- beta-Ga2O3 [C2/m], Sr on Ga's site, octahedral Ga site, charge -1, no free-carrier scattering, 1e20 defects/cm³, averaged over directions: HSE06 (partly with r2SCAN force constants) + T-matrix and Boltzmann transport (remark: the same calculation in r2SCAN missed its lab check on dopants that give free carriers; the defect's scattering is probably a little low; probably a little high, from the phonon mesh) κ_L reduction at 300 K 22 %, defect-induced thermal resistivity at 300 K 17 m K/kW
- bixbyite In2O3 [Ia-3], As on O's site, charge +3, As relaxed off the site, like an interstitial beside a vacancy, no free-carrier scattering, 1e20 defects/cm³: r2SCAN + T-matrix and Boltzmann transport (remark: this method missed its lab check on dopants that give free carriers; the defect's scattering is probably a little low) κ_L reduction at 300 K 44 %, defect-induced thermal resistivity at 300 K 58 m K/kW
- MgO [Fm-3m, #225], boron replacing oxygen (B_O), charge q = 0, 2S = 3, n_def = 1×10²⁰ cm⁻³: r2SCAN + T-matrix and Boltzmann transport (remark: this method missed its lab check; leaves out scattering by the defect's spin or reorientation) κ_L reduction at 300 K 15 %, defect-induced thermal resistivity at 300 K 3.2 m K/kW
- cubic AlP, iron replacing aluminum (Fe_Al), charge q = 0, 2S = 5, n_def = 1×10²⁰ cm⁻³: HSE06 (partly with r2SCAN force constants) + T-matrix and Boltzmann transport (remark: the same calculation in r2SCAN missed its lab check; leaves out scattering by the defect's spin or reorientation) κ_L reduction at 300 K 40 %, defect-induced thermal resistivity at 300 K 6.2 m K/kW
- diamond-cubic Ge [Fd-3m], Te on Ge's site, neutral, 1e20 defects/cm³: HSE06 (partly with r2SCAN force constants) + T-matrix and Boltzmann transport (remark: the same calculation in r2SCAN missed its lab check; from a small supercell, whose images affect the defect strongly; the force constants are rough) κ_L reduction at 300 K 40 %, defect-induced thermal resistivity at 300 K 10 m K/kW
- 3C-SiC [F-43m, #216], bromine replacing carbon (Br_C), defect charge +1, concentration 1e20 cm⁻³, carrier-phonon scattering not included: PBEsol (partly with r2SCAN force constants) + T-matrix and Boltzmann transport (remark: the same calculation in r2SCAN missed its lab check on dopants that give free carriers; the defect's scattering is probably a little low; may not be converged in the phonon mesh; from a small supercell, whose images affect the defect strongly) κ_L reduction at 300 K 62 %, defect-induced thermal resistivity at 300 K 3.4 m K/kW
- β-Si3N4 [P63/m, #176], carbon replacing nitrogen (C_N), 2c site of nitrogen (threefold axis), +1 charge state, off-site relaxed C, no scattering by free carriers, 1·10²⁰ defects per cm³, direction average: r2SCAN + T-matrix and Boltzmann transport (remark: this method missed its lab check on dopants that give free carriers; the defect's scattering is probably a little low; this method makes the pure crystal's conductivity far too high; a defect's relative effect may be much too large) κ_L reduction at 300 K 31 %
- sapphire (Al2O3), vanadium replacing aluminum, q = +2, defect density 1×10²⁰ cm⁻³, without phonon-carrier scattering, orientational average: r2SCAN + T-matrix and Boltzmann transport (remark: this method missed its lab check on dopants that give free carriers; the defect's scattering is probably a little low) κ_L reduction at 300 K 18 %, defect-induced thermal resistivity at 300 K 5.6 m K/kW
- zinc blende GaAs [F-43m, #216], cobalt in an interstitial position (Co_i), defect charge +1, spin moment 2 μ_B, concentration 1·10²⁰ cm⁻³, neglecting scattering by free electrons and holes: PBEsol (partly with r2SCAN force constants) + T-matrix and Boltzmann transport (remark: the same calculation in r2SCAN missed its lab check on dopants that give free carriers; the defect's scattering is probably a little low; leaves out scattering by the defect's spin or reorientation) κ_L reduction at 300 K 33 %, defect-induced thermal resistivity at 300 K 14 m K/kW
- zinc blende AlAs, chromium replacing aluminum (Cr_Al), defect charge -1, spin moment 4 μ_B, concentration 1·10²⁰ cm⁻³, neglecting scattering by free electrons and holes: r2SCAN + T-matrix and Boltzmann transport (remark: this method missed its lab check on dopants that give free carriers; the defect's scattering is probably a little low; leaves out scattering by the defect's spin or reorientation) κ_L reduction at 300 K 77 %, defect-induced thermal resistivity at 300 K 34 m K/kW
- ZnInGaO4 [R3m, #160], gadolinium replacing indium (Gd_In), ordered structural model, uncharged defects at 1 × 10²⁶ m⁻³, orientation-averaged: PBEsol (partly with r2SCAN force constants) + T-matrix and Boltzmann transport (remark: the same calculation in r2SCAN missed its lab check; the real, disordered material conducts heat much less well; probably a little high, from the phonon mesh) κ_L reduction at 300 K 8.8 %, defect-induced thermal resistivity at 300 K 4.2 m K/kW
- wurtzite GaN [P63mc], interstitial Zn, neutral, 1e20 defects/cm³, averaged over directions: HSE06 (partly with r2SCAN force constants) + T-matrix and Boltzmann transport (remark: the same calculation in r2SCAN missed its lab check) κ_L reduction at 300 K 57 %, defect-induced thermal resistivity at 300 K 5.6 m K/kW
- zinc-blende GaSb [F-43m], Er on Ga's site, neutral, Er relaxed off the site, like an interstitial beside a vacancy, 1e20 defects/cm³: r2SCAN + T-matrix and Boltzmann transport (remark: this method missed its lab check) κ_L reduction at 300 K 71 %, defect-induced thermal resistivity at 300 K 66 m K/kW
- zinc-blende InP [F-43m], interstitial C, charge +2, no free-carrier scattering, 1e20 defects/cm³: PBEsol (partly with r2SCAN force constants) + T-matrix and Boltzmann transport (remark: the same calculation in r2SCAN missed its lab check on dopants that give free carriers; the defect's scattering is probably a little low; from a small supercell, whose images affect the defect strongly) κ_L reduction at 300 K 76 %, defect-induced thermal resistivity at 300 K 62 m K/kW
- monoclinic HfO2, chromium replacing hafnium (Cr_Hf), q = -1, S = 3/2, n_def = 1×10²⁰ cm⁻³, without phonon–carrier scattering, orientational average: PBEsol (partly with r2SCAN force constants) + T-matrix and Boltzmann transport (remark: the same calculation in r2SCAN missed its lab check on dopants that give free carriers; the defect's scattering is probably a little low; leaves out scattering by the defect's spin or reorientation; the host's anharmonic force constants fit less well than usual) κ_L reduction at 300 K 9.9 %, defect-induced thermal resistivity at 300 K 8.4 m K/kW
- BN [F-43m, #216], cobalt replacing boron (Co_B), charge q = 0, 2S = 2, n_def = 1×10²⁰ cm⁻³: PBEsol (partly with r2SCAN force constants) + T-matrix and Boltzmann transport (remark: the same calculation in r2SCAN missed its lab check; leaves out scattering by the defect's spin or reorientation; rough, as its electronic state depends on the k-points; the force constants are rough; sensitive to a small gap between the defect's levels) κ_L reduction at 300 K 64 %, defect-induced thermal resistivity at 300 K 2.0 m K/kW